| Compound | System | Functional | Remark | Static dielectric constant ε_0 in the a direction | Static relative permittivity along the b axis | c-axis static κ |
|---|---|---|---|---|---|---|
| Ruddlesden-Popper Ba5Sn4O13 | stress-free, space group I4/mmm, the ideal Ruddlesden-Popper cell's axes a ≤ b, single domain at 0 K and fixed strain | PBEsol | its symmetry isn't settled | 22.2 | 22.2 | 17.9 |